We ran DD-PBE0 on H interstitial in an amorphous In-Ta mixed oxide (In:Ta = 5:1 by moles of metal) (remark: a learned potential made the glass; not checked against measurements) and found that its standard deviation over sites of the lowest single-hop barrier for proton transfer to another O, charge +1 is 0.25 eV.
When one hydrogen atom at an oxygen vacancy site in amorphous InGaZnO₄ with a low density of 5.24 g/cm³ is calculated with DD-PBE0 (remark: a learned potential made the glass; not checked against measurements), the σ(Em,min) over sites, metal-bound H → OH, q = +1 is 0.33 eV.
We ran HISS on interstitial H in amorphous In-Si-Zn oxide (In:Si:Zn = 3:1:2) (remark: a learned potential made the glass; not checked against measurements) and found that its standard deviation over sites of the lowest single-hop barrier for proton transfer to another O, charge +1 is 0.28 eV.